Task: estimate the r2SCAN molecular dynamics result for the recoil ejection of NH2 from the surface of AlN(0001):NH2(0.75 ML)+NH3(0.25 ML) on top Al atoms (T = 0 K, supercell area 1.00 nm², outward normal recoil of the whole NH2 species, with its N atom 0.57 Å deeper than the topmost atom and 1 N–Al bond to the surface) (remark: not checked against measurements).
Answer: estimated residual outward kinetic energy of NH2 after escape, for a recoil energy of 5.31 eV 0.00 eV and estimated residual outward kinetic energy of NH2 after escape, for a recoil energy of 6.655 eV 1.70 eV